Within DFT-r2SCAN, the (110) surface of Ca3AgO4 (Pm-3m) is found to have a vacuum work function of 3.13 eV.

Within DFT-r2SCAN, Sm2B4O9 (No. 2) (remark: 4f moments left out) is found to have a net magnetization of 0.00 μB/atom.

Within r²SCAN+rVV10, La5As4Se (Immm) is found to have a formation enthalpy of -1.96 eV atom⁻¹.

NaZnAs (P4/nmm) was studied in DFT-HSE06, where its calculated bandgap energy equals 1.28 eV.